Relaxed structures from a DFT study of the Ga vacancy at the P core of the Lomer edge dislocation in GaP (F-43m)

They can include metastable forms and reference structures, such as a clean host or a free molecule. Learned potentials proposed many of the starting structures, and made any amorphous part.

The defect in the dipole's cell (Ga279P280, net moment 1 μB), relaxed in r2SCAN:
559
Lattice="19.1433 -19.3605 -1.9294 19.1434 19.3605 1.9258 0 0 15.4207" pbc="T T T"
Ga 19.167 -17.3 -0.002
P 17.354 -15.869 -0.002
P 21.181 -15.918 -0.002
Ga 19.651 -11.768 -0.002
Ga 23.489 -11.8 -0.002
Ga 15.899 -11.67 -0.001
Ga 12.117 -11.527 -0.001
P 21.589 -10.382 -0.002
P 25.488 -10.45 -0.003
P 14.052 -10.283 -0.001
P 17.813 -10.335 -0.001
Ga 8.294 -6.42 0
Ga 12.109 -6.429 0
Ga 15.868 -6.313 -0.001
Ga 19.599 -6.205 0
Ga 23.452 -6.193 -0.002
Ga 27.376 -6.116 -0.002
Ga 31.323 -6.122 -0.002
P 10.205 -5.164 0
P 6.46 -5.027 0
P 13.947 -5.035 0
P 17.655 -4.84 0
P 21.477 -4.805 0.004
P 25.358 -4.754 -0.002
P 33.352 -4.772 -0.004
P 29.352 -4.647 -0.002
Ga 9.002 -1.189 0
Ga 11.424 -1.19 0
Ga 5.331 -0.792 0
Ga 15.103 -0.79 0
Ga 1.48 -0.716 0.001
Ga 18.975 -0.693 0.006
Ga 35.893 -0.674 -0.003
Ga 31.968 -0.598 0.003
Ga 26.719 -0.53 0.019
Ga 22.914 -0.544 0.054
P 24.737 0.965 0.109
P 18.799 -18.647 1.927
Ga 17.574 -14.507 1.926
Ga 21.393 -14.55 1.926
P 23.402 -13.198 1.925
P 19.535 -13.138 1.925
P 15.821 -12.997 1.926
Ga 10.185 -8.994 1.919
Ga 14.053 -8.981 1.924
Ga 17.821 -8.991 1.925
Ga 21.597 -8.989 1.925
Ga 25.481 -9.017 1.925
Ga 29.348 -9.029 1.925
P 8.267 -7.713 1.925
P 12.121 -7.728 1.924
P 15.934 -7.635 1.925
P 19.689 -7.581 1.925
P 23.53 -7.602 1.925
P 27.416 -7.555 1.925
Ga 10.209 -3.884 1.927
Ga 6.582 -3.719 1.928
Ga 13.838 -3.722 1.927
Ga 17.473 -3.477 1.926
Ga 21.307 -3.415 1.925
Ga 25.227 -3.353 1.925
Ga 33.493 -3.381 1.925
Ga 29.341 -3.214 1.925
P 8.455 -2.429 1.927
P 11.966 -2.432 1.927
P 4.923 -2.13 1.928
P 15.498 -2.134 1.926
P 19.293 -2.055 1.926
P 23.171 -1.991 1.925
P 35.569 -2.035 1.925
P 27.148 -1.905 1.925
P 31.564 -1.937 1.925
Ga 7.863 1.833 1.927
Ga 12.576 1.83 1.927
Ga 3.886 2.014 1.928
Ga 16.572 2.02 1.927
Ga 20.503 2.098 1.926
Ga 34.52 2.115 1.924
P 27.654 2.415 1.924
Ga 31.017 2.556 1.925
Ga 24.665 2.877 1.923
P 10.212 2.986 1.927
P 5.989 3.332 1.927
P 14.445 3.33 1.927
P 18.426 3.447 1.926
P 22.28 3.583 1.926
P 32.933 3.781 1.924
P 29.195 3.94 1.925
Ga 8.264 7.42 1.927
Ga 12.142 7.418 1.927
Ga 16.058 7.557 1.926
Ga 19.885 7.6 1.926
Ga 23.631 7.678 1.925
Ga 27.374 7.785 1.925
P 10.203 8.887 1.927
P 14.06 8.908 1.926
P 17.952 8.982 1.926
P 21.729 9.024 1.925
P 25.472 9.081 1.925
P 29.308 9.06 1.925
Ga 23.688 13.044 1.926
Ga 19.97 13.135 1.926
Ga 16.113 13.15 1.926
P 18.095 14.531 1.926
P 21.904 14.517 1.926
P 24.737 0.967 3.74
Ga 25.51 4.85 3.671
Ga 12.106 -11.553 3.825
P 14.042 -10.296 3.838
Ga 12.11 -6.431 3.85
P 21.477 -4.805 3.847
Ga 18.974 -0.694 3.847
Ga 31.968 -0.598 3.846
Ga 22.913 -0.543 3.796
Ga 26.72 -0.529 3.83
P 20.801 0.739 3.847
P 28.311 1.285 3.762
Ga 21.935 4.895 3.842
Ga 29.254 5.304 3.84
P 23.718 6.354 3.846
P 27.277 6.421 3.794
P 31.212 6.502 3.817
Ga 25.486 10.379 3.846
Ga 19.178 -17.3 3.855
P 17.373 -15.867 3.855
P 21.189 -15.918 3.854
Ga 19.652 -11.767 3.853
Ga 23.49 -11.8 3.853
Ga 15.9 -11.671 3.853
P 21.589 -10.382 3.852
P 25.489 -10.45 3.853
P 17.813 -10.335 3.852
Ga 8.295 -6.423 3.852
Ga 15.868 -6.315 3.852
Ga 19.599 -6.205 3.851
Ga 23.453 -6.193 3.851
Ga 27.377 -6.116 3.852
Ga 31.323 -6.122 3.852
P 10.205 -5.166 3.853
P 6.462 -5.029 3.854
P 13.947 -5.037 3.853
P 17.655 -4.841 3.851
P 25.358 -4.755 3.851
P 33.353 -4.772 3.855
P 29.352 -4.647 3.851
Ga 9.002 -1.191 3.856
Ga 11.424 -1.192 3.855
Ga 5.332 -0.792 3.856
Ga 15.102 -0.792 3.854
Ga 1.48 -0.716 3.855
Ga 35.893 -0.674 3.852
P 7.431 0.515 3.855
P 12.997 0.511 3.855
P 3.526 0.666 3.856
P 16.909 0.667 3.854
P 34.067 0.782 3.854
P 30.534 1.285 3.858
Ga 10.206 4.453 3.853
Ga 6.15 4.717 3.855
Ga 14.262 4.714 3.853
Ga 18.156 4.81 3.85
Ga 33.027 5.09 3.859
P 8.245 5.974 3.854
P 12.164 5.971 3.854
P 16.145 6.161 3.853
P 19.983 6.247 3.861
Ga 14.072 10.338 3.854
Ga 17.957 10.365 3.856
Ga 21.732 10.358 3.854
P 23.611 11.728 3.852
P 12.139 11.802 3.854
P 16.026 11.751 3.855
P 19.868 11.768 3.855
Ga 18.283 15.904 3.854
Ga 22.1 15.873 3.854
P 20.282 17.294 3.854
P 23.176 -1.96 5.735
Ga 27.689 2.582 5.745
Ga 27.36 7.761 5.722
P 18.796 -18.647 5.782
Ga 17.589 -14.504 5.782
Ga 21.4 -14.549 5.781
P 23.407 -13.196 5.781
P 19.546 -13.134 5.782
P 15.839 -12.993 5.784
Ga 10.184 -9.01 5.759
Ga 14.05 -8.992 5.769
Ga 17.822 -8.991 5.779
Ga 21.598 -8.988 5.779
Ga 25.482 -9.016 5.78
Ga 29.349 -9.028 5.78
P 8.273 -7.719 5.777
P 12.118 -7.737 5.77
P 15.931 -7.641 5.775
P 19.689 -7.58 5.777
P 23.53 -7.6 5.779
P 27.416 -7.554 5.78
Ga 10.21 -3.888 5.783
Ga 6.582 -3.723 5.784
Ga 13.835 -3.729 5.783
Ga 17.472 -3.479 5.778
Ga 21.314 -3.403 5.757
Ga 33.49 -3.374 5.781
Ga 25.229 -3.335 5.766
Ga 29.351 -3.208 5.773
P 8.455 -2.433 5.782
P 11.966 -2.435 5.783
P 4.925 -2.132 5.784
P 15.495 -2.137 5.781
P 19.291 -2.053 5.774
P 35.568 -2.033 5.78
P 27.164 -1.886 5.757
P 31.564 -1.926 5.778
Ga 7.863 1.833 5.783
Ga 12.561 1.83 5.782
Ga 3.891 2.014 5.784
Ga 16.536 2.013 5.781
Ga 20.405 2.076 5.779
Ga 24.194 2.106 5.772
Ga 34.541 2.117 5.784
Ga 31.018 2.574 5.795
P 10.208 2.986 5.782
P 5.992 3.333 5.783
P 14.427 3.33 5.781
P 18.377 3.444 5.779
P 22.206 3.505 5.765
P 25.751 3.773 5.766
P 32.957 3.77 5.786
P 29.356 4.101 5.784
Ga 8.266 7.42 5.782
Ga 12.144 7.418 5.781
Ga 16.063 7.556 5.782
Ga 19.891 7.598 5.788
Ga 23.653 7.673 5.772
P 10.205 8.887 5.782
P 14.063 8.907 5.782
P 17.957 8.98 5.786
P 21.739 9.015 5.779
P 29.302 9.041 5.751
P 25.479 9.081 5.77
Ga 23.691 13.043 5.78
Ga 19.97 13.135 5.783
Ga 16.113 13.151 5.784
P 18.095 14.532 5.783
P 21.906 14.515 5.782
Ga 19.177 -17.3 7.709
P 17.372 -15.866 7.709
P 21.189 -15.918 7.708
Ga 19.66 -11.763 7.709
Ga 23.493 -11.797 7.709
Ga 15.913 -11.664 7.71
Ga 12.14 -11.519 7.71
P 21.595 -10.377 7.709
P 25.491 -10.446 7.709
P 10.2 -10.272 7.71
P 14.07 -10.271 7.71
P 17.824 -10.328 7.71
Ga 12.102 -6.451 7.709
Ga 8.299 -6.432 7.71
Ga 15.863 -6.324 7.707
Ga 19.6 -6.2 7.699
Ga 23.452 -6.186 7.702
Ga 27.377 -6.112 7.704
Ga 31.322 -6.12 7.706
P 10.207 -5.172 7.709
P 6.466 -5.036 7.71
P 13.939 -5.05 7.709
P 17.649 -4.844 7.705
P 21.478 -4.795 7.691
P 33.351 -4.768 7.708
P 25.359 -4.745 7.696
P 29.352 -4.643 7.703
Ga 8.999 -1.192 7.71
Ga 11.42 -1.194 7.71
Ga 5.33 -0.793 7.71
Ga 15.091 -0.796 7.708
Ga 1.478 -0.716 7.711
Ga 18.949 -0.708 7.707
Ga 22.833 -0.662 7.703
Ga 35.882 -0.671 7.708
Ga 26.773 -0.572 7.706
Ga 31.933 -0.577 7.706
P 7.43 0.514 7.71
P 12.989 0.512 7.709
P 3.525 0.666 7.711
P 16.894 0.664 7.708
P 20.773 0.719 7.705
P 24.658 0.787 7.71
P 34.055 0.785 7.708
P 28.233 1.289 7.681
P 30.472 1.286 7.707
Ga 10.207 4.453 7.71
Ga 6.153 4.718 7.71
Ga 14.264 4.714 7.709
Ga 18.162 4.808 7.708
Ga 21.975 4.846 7.699
Ga 25.656 5.08 7.703
Ga 33.047 5.093 7.713
Ga 29.341 5.357 7.712
P 8.247 5.975 7.71
P 12.166 5.972 7.71
P 16.151 6.16 7.709
P 20.015 6.221 7.708
P 23.722 6.358 7.706
P 27.409 6.558 7.703
P 31.276 6.557 7.703
Ga 14.073 10.338 7.71
Ga 17.959 10.364 7.713
Ga 21.739 10.355 7.706
Ga 25.495 10.374 7.701
P 23.617 11.723 7.705
P 12.14 11.803 7.709
P 16.028 11.75 7.712
P 19.873 11.765 7.709
Ga 18.283 15.906 7.71
Ga 22.101 15.872 7.71
P 20.283 17.294 7.709
P 18.796 -18.648 9.636
Ga 17.589 -14.504 9.635
Ga 21.4 -14.549 9.636
P 23.407 -13.196 9.636
P 19.546 -13.134 9.636
P 15.839 -12.993 9.635
Ga 14.052 -8.99 9.65
Ga 17.828 -8.983 9.638
Ga 21.6 -8.981 9.636
Ga 25.482 -9.011 9.636
Ga 29.347 -9.025 9.635
P 8.273 -7.719 9.643
P 12.119 -7.737 9.65
P 15.933 -7.637 9.643
P 19.695 -7.567 9.637
P 23.532 -7.59 9.636
P 27.415 -7.548 9.635
Ga 10.208 -3.889 9.636
Ga 6.581 -3.723 9.636
Ga 13.832 -3.731 9.635
Ga 17.464 -3.484 9.635
Ga 21.287 -3.442 9.635
Ga 25.221 -3.361 9.635
Ga 33.485 -3.37 9.635
Ga 29.35 -3.217 9.635
P 8.454 -2.433 9.636
P 11.963 -2.435 9.637
P 4.924 -2.132 9.637
P 15.49 -2.139 9.635
P 19.282 -2.062 9.635
P 23.144 -2.024 9.635
P 35.566 -2.033 9.634
P 27.155 -1.92 9.635
P 31.557 -1.925 9.635
Ga 7.863 1.833 9.637
Ga 12.558 1.83 9.637
Ga 3.891 2.014 9.638
Ga 16.53 2.012 9.636
Ga 20.391 2.06 9.636
Ga 24.168 2.118 9.635
Ga 34.536 2.119 9.635
Ga 27.694 2.567 9.635
Ga 31.002 2.567 9.635
P 10.207 2.986 9.637
P 5.993 3.332 9.637
P 14.425 3.33 9.637
P 18.373 3.441 9.636
P 22.192 3.495 9.636
P 25.755 3.763 9.635
P 32.945 3.765 9.635
P 29.348 4.106 9.636
Ga 8.267 7.422 9.638
Ga 12.145 7.419 9.637
Ga 16.065 7.556 9.637
Ga 19.903 7.584 9.636
Ga 23.649 7.679 9.636
Ga 27.405 7.841 9.636
P 10.206 8.889 9.638
P 14.065 8.907 9.637
P 17.966 8.971 9.637
P 21.74 9.018 9.636
P 25.479 9.089 9.636
Ga 23.694 13.036 9.636
Ga 19.973 13.134 9.637
Ga 16.112 13.154 9.637
P 18.097 14.531 9.637
P 21.91 14.512 9.636
Ga 10.185 -9.01 9.661
Ga 19.179 -17.301 11.563
P 17.373 -15.868 11.562
P 21.189 -15.918 11.563
Ga 19.653 -11.765 11.564
Ga 23.49 -11.798 11.563
Ga 15.902 -11.668 11.564
Ga 12.107 -11.552 11.593
P 21.59 -10.378 11.562
P 25.489 -10.447 11.562
P 14.044 -10.294 11.58
P 17.815 -10.331 11.564
Ga 8.295 -6.423 11.568
Ga 12.11 -6.43 11.569
Ga 15.869 -6.313 11.568
Ga 19.602 -6.199 11.573
Ga 23.453 -6.186 11.569
Ga 27.377 -6.111 11.566
Ga 31.322 -6.119 11.564
P 10.205 -5.166 11.566
P 6.461 -5.029 11.566
P 13.947 -5.036 11.567
P 17.655 -4.838 11.567
P 21.479 -4.794 11.581
P 33.351 -4.768 11.561
P 25.359 -4.744 11.574
P 29.352 -4.643 11.567
Ga 8.999 -1.193 11.564
Ga 11.42 -1.194 11.564
Ga 5.33 -0.793 11.565
Ga 15.091 -0.796 11.563
Ga 1.478 -0.716 11.565
Ga 18.949 -0.708 11.565
Ga 22.834 -0.662 11.567
Ga 35.882 -0.671 11.562
Ga 26.773 -0.573 11.563
Ga 31.934 -0.577 11.564
P 7.43 0.514 11.565
P 12.989 0.512 11.564
P 3.525 0.666 11.565
P 16.894 0.664 11.563
P 20.773 0.719 11.566
P 24.658 0.787 11.56
P 34.055 0.784 11.561
P 28.233 1.289 11.589
P 30.472 1.286 11.563
Ga 10.207 4.453 11.565
Ga 6.153 4.718 11.565
Ga 14.264 4.714 11.565
Ga 18.162 4.808 11.565
Ga 21.975 4.845 11.573
Ga 25.656 5.08 11.568
Ga 33.047 5.093 11.558
Ga 29.341 5.357 11.559
P 8.247 5.975 11.565
P 12.166 5.972 11.565
P 16.151 6.16 11.564
P 20.015 6.22 11.564
P 23.723 6.358 11.566
P 27.41 6.557 11.569
P 31.277 6.557 11.567
Ga 14.072 10.339 11.564
Ga 17.959 10.364 11.561
Ga 21.739 10.355 11.566
Ga 25.495 10.374 11.571
P 23.618 11.723 11.567
P 12.139 11.805 11.564
P 16.028 11.751 11.563
P 19.873 11.765 11.564
Ga 18.281 15.906 11.564
Ga 22.1 15.872 11.563
P 20.281 17.293 11.563
P 18.799 -18.647 13.491
Ga 17.575 -14.506 13.49
Ga 21.393 -14.55 13.491
P 23.402 -13.197 13.49
P 19.536 -13.137 13.491
P 15.822 -12.995 13.491
Ga 10.185 -8.994 13.5
Ga 14.053 -8.98 13.495
Ga 17.822 -8.99 13.493
Ga 21.597 -8.988 13.492
Ga 25.481 -9.016 13.491
Ga 29.347 -9.028 13.49
P 8.267 -7.713 13.495
P 12.12 -7.728 13.496
P 15.935 -7.635 13.494
P 19.689 -7.58 13.494
P 23.529 -7.6 13.492
P 27.416 -7.554 13.491
Ga 10.209 -3.884 13.493
Ga 6.581 -3.719 13.493
Ga 13.838 -3.722 13.494
Ga 17.474 -3.476 13.496
Ga 21.315 -3.403 13.514
Ga 33.49 -3.375 13.489
Ga 25.229 -3.335 13.504
Ga 29.351 -3.208 13.497
P 8.454 -2.429 13.493
P 11.966 -2.431 13.493
P 4.923 -2.13 13.493
P 15.498 -2.132 13.493
P 19.293 -2.05 13.499
P 23.176 -1.961 13.535
P 35.568 -2.033 13.49
P 27.165 -1.886 13.512
P 31.564 -1.927 13.492
Ga 7.863 1.833 13.492
Ga 12.561 1.83 13.492
Ga 3.891 2.013 13.493
Ga 16.536 2.013 13.491
Ga 20.405 2.075 13.493
Ga 24.195 2.105 13.499
Ga 34.541 2.117 13.485
Ga 27.689 2.582 13.524
Ga 31.019 2.574 13.475
P 10.208 2.986 13.493
P 5.992 3.332 13.492
P 14.427 3.33 13.493
P 18.377 3.443 13.493
P 22.207 3.505 13.508
P 25.751 3.773 13.505
P 32.957 3.769 13.484
P 29.356 4.1 13.487
Ga 8.265 7.422 13.492
Ga 12.144 7.418 13.492
Ga 16.062 7.556 13.492
Ga 19.891 7.598 13.484
Ga 23.653 7.673 13.5
P 10.204 8.889 13.492
P 14.063 8.907 13.492
P 17.957 8.979 13.488
P 21.739 9.015 13.493
P 29.302 9.041 13.521
P 25.479 9.081 13.502
Ga 23.69 13.043 13.492
Ga 19.969 13.136 13.491
Ga 16.111 13.153 13.491
P 18.094 14.532 13.491
P 21.905 14.516 13.491
Ga 27.36 7.761 13.55
P 7.43 0.516 15.42
P 12.997 0.512 15.419
P 3.526 0.666 15.421
P 16.91 0.668 15.42
P 20.802 0.739 15.426
P 34.067 0.781 15.415
P 30.534 1.284 15.413
Ga 10.206 4.453 15.421
Ga 6.149 4.717 15.42
Ga 14.262 4.714 15.421
Ga 18.156 4.81 15.423
Ga 21.935 4.895 15.43
Ga 33.028 5.091 15.41
Ga 29.255 5.304 15.431
P 8.244 5.974 15.42
P 12.164 5.971 15.42
P 16.144 6.161 15.42
P 19.983 6.246 15.412
P 23.718 6.353 15.426
Ga 14.071 10.339 15.419
Ga 17.956 10.365 15.417
Ga 21.732 10.358 15.418
Ga 25.486 10.38 15.426
P 23.611 11.728 15.42
P 12.139 11.803 15.42
P 16.026 11.751 15.418
P 19.868 11.768 15.418
Ga 18.282 15.905 15.419
Ga 22.099 15.873 15.419
P 20.281 17.295 15.419
P 28.312 1.285 15.507
P 27.278 6.42 15.478
P 31.212 6.503 15.453
Ga 25.511 4.849 15.601
